Simulation summary

When K2AgBiSb2 (P-4m2) is calculated with PBEsol, the mean density of states in a window of roughly ±0.4 eV centred on E_F is 0.150 states/eV per atom.
We ran PBE+D3(BJ) on a Se-for-S substitution (next to 1 Mo and 2 Ta) in orthorhombic TaMoS4 (Pmmn, #59) (1 in 16) and found that its mean density of states in a window of roughly ±0.4 eV centred on E_F is 0.433 states/eV per atom.